Simulation summary

a neutral Tc atom interacting with a neutral Os atom in vacuum (lowest state found, impact parameter b = 0, vs. Ecm) was studied in scalar-relativistic LDA (remark: not checked against measurements), where its minimum interatomic separation R_min in a collision at 300 eV equals 0.945 Å, its minimum interatomic separation R_min in a collision at 1000 eV equals 0.720 Å and its minimum interatomic separation R_min in a collision at 3000 eV equals 0.530 Å.
Within scalar-relativistic r2SCAN, a neutral N atom interacting with a neutral Sr atom in vacuum (lowest state found, impact parameter b = 0, vs. Ecm) (remark: not checked against measurements) is found to have a minimum interatomic separation R_min in a collision at 1000 eV of 0.4111 Å and a minimum interatomic separation R_min in a collision at 3000 eV of 0.2633 Å.
a neutral Fe atom interacting with a neutral Cu atom in vacuum (lowest state found, impact parameter b = 0, vs. Ecm) was studied in scalar-relativistic PBE0 (remark: not checked against measurements), where its minimum interatomic separation R_min in a collision at 1000 eV equals 0.525 Å and its minimum interatomic separation R_min in a collision at 3000 eV equals 0.3735 Å.
a neutral Mg atom interacting with a neutral Ga atom in vacuum (lowest state found, impact parameter b = 0, vs. Ecm) was studied in scalar-relativistic r2SCAN (remark: not checked against measurements), where its minimum interatomic separation R_min in a collision at 1 eV equals 2.066 Å, its minimum interatomic separation R_min in a collision at 3 eV equals 1.827 Å, its minimum interatomic separation R_min in a collision at 10 eV equals 1.483 Å, its minimum interatomic separation R_min in a collision at 30 eV equals 1.169 Å, its minimum interatomic separation R_min in a collision at 100 eV equals 0.890 Å and its minimum interatomic separation R_min in a collision at 300 eV equals 0.674 Å.
a neutral Cl atom interacting with a neutral Ba atom in vacuum (lowest state found, impact parameter b = 0, vs. Ecm) was studied in scalar-relativistic ωB97M-V (remark: not checked against measurements), where its minimum interatomic separation R_min in a collision at 1 eV equals 1.960 Å, its minimum interatomic separation R_min in a collision at 3 eV equals 1.884 Å, its minimum interatomic separation R_min in a collision at 10 eV equals 1.709 Å, its minimum interatomic separation R_min in a collision at 30 eV equals 1.464 Å, its minimum interatomic separation R_min in a collision at 100 eV equals 1.154 Å and its minimum interatomic separation R_min in a collision at 300 eV equals 0.858 Å.
a neutral Si atom interacting with a neutral S atom in vacuum (lowest state found, impact parameter b = 0, vs. Ecm) was studied in scalar-relativistic PBE0 (remark: not checked against measurements), where its minimum interatomic separation R_min in a collision at 1000 eV equals 0.4156 Å and its minimum interatomic separation R_min in a collision at 3000 eV equals 0.2505 Å.
a neutral Rb atom interacting with a neutral Xe atom in vacuum (lowest state found, impact parameter b = 0, vs. Ecm) was studied in scalar-relativistic Hartree-Fock (remark: not checked against measurements), where its minimum interatomic separation R_min in a collision at 1000 eV equals 0.704 Å and its minimum interatomic separation R_min in a collision at 3000 eV equals 0.4929 Å.
an isolated pair of neutral In and Pb atoms (lowest electronic state found, head-on collision, by centre-of-mass energy) was studied in scalar-relativistic CCSD(T) (remark: not checked against measurements), where its minimum interatomic separation R_min in a collision at 300 eV equals 1.036 Å.
Within scalar-relativistic CCSD(T), a neutral He atom interacting with a neutral Br atom in vacuum (lowest state found, impact parameter b = 0, vs. Ecm) (remark: not checked against measurements) is found to have a minimum interatomic separation R_min in a collision at 1000 eV of 0.237 Å and a minimum interatomic separation R_min in a collision at 3000 eV of 0.1356 Å.
a neutral K atom interacting with a neutral Ca atom in vacuum (lowest state found, impact parameter b = 0, vs. Ecm) was studied in scalar-relativistic LDA (remark: not checked against measurements), where its minimum interatomic separation R_min in a collision at 1000 eV equals 0.4722 Å and its minimum interatomic separation R_min in a collision at 3000 eV equals 0.3074 Å.
Within scalar-relativistic ωB97M-V, a neutral As atom interacting with a neutral Pd atom in vacuum (lowest state found, impact parameter b = 0, vs. Ecm) (remark: not checked against measurements) is found to have a minimum interatomic separation R_min in a collision at 1000 eV of 0.634 Å and a minimum interatomic separation R_min in a collision at 3000 eV of 0.4579 Å.
Within scalar-relativistic CCSD(T), a neutral Mg atom interacting with a neutral Zr atom in vacuum (lowest state found, impact parameter b = 0, vs. Ecm) (remark: not checked against measurements; less sure, as one determinant describes the pair poorly) is found to have a minimum interatomic separation R_min in a collision at 1 eV of 2.349 Å.